Calculated properties

Crystal & Space group & Functional & r2SCAN electronic dielectric constant & observed \\
\hline
barium yttrium zinc oxide BaY$_2$ZnO$_5$ & I4/mcm, #140 & r²SCAN & 4.29 & - \\
Ga$_4$GeSb$_2$Te & I$\bar{4}$2m, #121 & r²SCAN & 14.84 & - \\
In2AlP3 & I-4m2 & r²SCAN & 8.73 & - \\
fluorite-type barium fluoride & - & r²SCAN & 2.27 & electronic permittivity 2.16 \\
Ca$_2$Si$_3$O$_8$ & C2/m, #12 & r²SCAN & 3.08 & - \\
scandium titanium oxide Sc$_2$TiO$_5$ & Pnma, #62 & r²SCAN & 5.91 & - \\
Zn$_2$VIO$_7$ & Pc, #7 & r²SCAN & 4.28 & - \\
monoclinic strontium chromate & - & r²SCAN & 3.38 & - \\
KAsTeO6 & P312 & r²SCAN & 2.94 & - \\
calcium molybdenum oxide Ca$_3$MoO$_6$ & P2$_1$/c, #14 & r²SCAN & 4.40 & - \\
magnesium scandium aluminum oxide MgScAlO$_4$ & R3m, #160 & r²SCAN & 3.41 & - \\
Ge4SeS3 & P-1 & r²SCAN & 11.21 & - \\
MgHgTe2 & I-42d & r²SCAN & 7.67 & - \\
LiNbN2 & Pnma & r²SCAN & 8.25 & - \\
LiScSeS & P3m1, #156 & r²SCAN & 5.80 & - \\
CuCd2GaTe4 & I-42m & r²SCAN & 9.54 & - \\
CuIn$_3$P$_2$S$_2$ & P$\bar{4}$m2, #115 & r²SCAN & 9.94 & - \\
ordered Mg$_{0.25}$Cd$_{0.25}$Zn$_{0.5}$S & I$\bar{4}$2m, #121 & r²SCAN & 4.97 & - \\
copper zinc silicon selenide (Cu$_2$ZnSiSe$_4$) & Pmn2$_1$, #31 & r²SCAN & 8.00 & - \\
zinc-blende BeS & F-43m & r²SCAN & 4.93 & - \\
potassium barium oxide K$_2$Ba$_2$O$_3$ & C2/m, #12 & r²SCAN & 3.32 & - \\
(C4H4N2)(C2I2) & P-1 & r²SCAN & 3.46 & - \\
ZnAlPS & R3m & r²SCAN & 6.34 & - \\
sulvanite Cu$_3$NbTe$_4$ & - & r²SCAN & 9.40 & - \\